Calculated properties

the (001) BiRuPb2O6 surface [P21/c] (film thickness 12.5 Å) was studied in HSE06 hybrid DFT (remark: not the ground state), where its highest spin magnetic moment among all atomic sites equals 1.730 Bohr magnetons. A S-on-Te substitution (STe) in PtHfSe2Te2 [P-3m1] (substituted fraction x = 1/8) was studied in vdW-DF-cx, where its near-Fermi-level density of states (DOS, window half-width ≈ 0.4 eV) equals 0.200 states/eV per atom. Neutral interstitial P (P_{i}) in Ga3BP4 [Amm2] (32-atom supercell, referenced to the pure elements) was studied in r2SCAN meta-GGA, where its energy of formation equals 1.20 eV. A Cd-on-Ag substitution (CdAg) in CuAgSr6 [P-31c] (substituted fraction x = 1/4) was studied in SOGGA, where its near-Fermi-level density of states (DOS, window half-width ≈ 0.4 eV) equals 0.983 states/eV per atom.